Computed values

At the HSEsol level, chalcopyrite ZnSiSb2 shows a volume of 26.8 Å³ per atom.
According to Boltzmann equation in r2SCAN+U, NiAu3O6 [P3121] (temperature: 300, grain: 50) has a mean width of the phonons, as a share of their frequency, at 300 K by the Boltzmann equation in r2SCAN+U of 0.96 % and a share of the lattice thermal conductivity that is tunnelling between modes at 300 K by the Boltzmann equation in r2SCAN+U of 2.11 %.
At the r²SCAN level, Zn3Be2S5 (001) [P21] shows a surface energy of 0.52 J/m².
At the HSE level, Ba2PbTiO6 [Amm2] shows a theoretical band gap of 1.59 eV.
According to HSE06+D3, BaMgCdAs2 [Cmme] has a net magnetic moment of 0.00 μB per atom.
According to r²SCAN, Nd4Cd15S21 [P31m] has a volume of 26.5 Å³ per atom.
According to r2SCAN+U, LiSnMoF6 [P-31c] (remark: the magnetic order is undecided) has a largest atomic moment of 1.76 μB, a magnetisation of 0.27 T and a lead of parallel spins over the best other order of 0.0 meV per magnetic atom.
According to GGA-PBEsol, ScTi2Ru3 [P4/mmm] has a shear modulus of 96 GPa and a Young's modulus of 249 GPa.
According to HSE, Li4CuAgSb2 [P-4m2] (temperature: 300) has a lattice thermal conductivity in its best direction at 300 K by the Boltzmann equation in HSE06 of 1.76 W/(m K), a mean lattice thermal conductivity with one isotope of each element at 300 K by the Boltzmann equation in HSE06 of 1.76 W/(m K), a share of the heat-carrying phonons' scattering that is by four-phonon collisions in HSE06 at 300 K of 23 %, a free path beyond which half of the heat is carried at 300 K by the Boltzmann equation in HSE06 of 6.3 nm, a lattice thermal conductivity along a at 300 K by the Boltzmann equation in HSE06 of 1.76 W/(m K) and a lattice thermal conductivity along b at 300 K by the Boltzmann equation in HSE06 of 1.76 W/(m K).
According to Meep, on r2SCAN with the gap of G0W0 from r2SCAN, SrMg2N2 [P-3m1] (gap: G0W0, wavelength: 193, period: 100, width: 30, height: 150) has a wire-grid extinction ratio at 193 nm of 35.8 dB and a wire-grid transmittance at 193 nm of 28 %.
According to r²SCAN, CuB6Se2 (010) [Aea2] has an ionization potential of 4.42 eV.
According to r2SCAN+rVV10, NaVCl6 (11-1) [C2/c] has an ionization potential of 7.55 eV.
According to r²SCAN, Na2TiF6 [R3] has a formation energy of -3.44 eV per atom.
At the r2SCAN+rVV10, from the Fermi surface level, In3S4 [Fd-3m] shows a mean plasma frequency of 3.64 eV.
According to r²SCAN, SnBr2 [P-3m1] has a shear modulus of 5 GPa and a Young's modulus of 13 GPa.
According to HSE, SiO(O2) [C2/c] has a theoretical least direct gap of 6.31 eV.
At the r2SCAN+U level, Cu2ZnTi2Ta2O12 [Pnnn] shows a density of 6.74 g/cm³ and an energy above competing phases of 26 meV/atom.
According to r²SCAN, Mg3TeO6 [R-3] (spin-paired calculation) has a volume of 11.0 Å³ per atom.
At the r²SCAN level, LuScNi4B4C2 [P4/mmm] shows a bulk modulus of 207 GPa.
According to r²SCAN, the (001) surface of BaTaN2 [P4/nmm] has a work function of 2.99 eV.
According to r²SCAN, PdBe2 [I4/mmm] has a formation energy of -0.35 eV per atom.
At the r2SCAN+D4, with independent particles level, W2MoB3 [Cmcm] (gap: HSE06) shows a thickness for an optical density of 3 at 193 nm of 38 nm, a film's refractive index n at 193 nm of 2.16 and a film's extinction coefficient k at 193 nm of 2.71.
At the Boltzmann equation in PET-MAD, on a structure that the potential relaxed and DFT didn't level, LiTiRhSi [F-43m] (temperature: 300) shows a mean lattice thermal conductivity at 300 K by the Boltzmann equation in a learned potential of 11.06 W/(m K), a lattice thermal conductivity in its best direction at 300 K by the Boltzmann equation in a learned potential of 11.06 W/(m K), a lattice thermal conductivity in its worst direction at 300 K by the Boltzmann equation in a learned potential of 11.06 W/(m K), a ratio of the best direction's lattice thermal conductivity to the worst's at 300 K by the Boltzmann equation in a learned potential of 1.00, a mean lattice thermal conductivity with one isotope of each element at 300 K by the Boltzmann equation in a learned potential of 11.17 W/(m K) and a mean width of the phonons, as a share of their frequency, at 300 K by the Boltzmann equation in a learned potential of 1.00 %.
According to r²SCAN, Mg2HfZr3N6 (10-18) [P63/mmc] has a work function of 3.51 eV.